Simulation summary

According to r²SCAN, Au₃CuLa₂ (Pmm2, orthorhombic) has a permittivity at 633 nm (ε1) of -8.4 and a permittivity at 633 nm (ε2) of 7.2.